First-principles data

Crystal	Symmetry	System	Theory	Strain energy per atom [meV/atom]	Average of the two in-plane principal stresses (tension taken as positive) [GPa]
trigonal Zn$_{4}$S$_{3}$O	P3m1, no. 156	+2% (0001) biaxial strain, out-of-plane dimension fixed	PBEsol	6.680	3.672